DFT results

Bi2Sb2Se3Te3 (space group Pm); PET-MAD-S 1.6+D3(BJ) (machine-learned potential); volume 30.9 Å³ per atom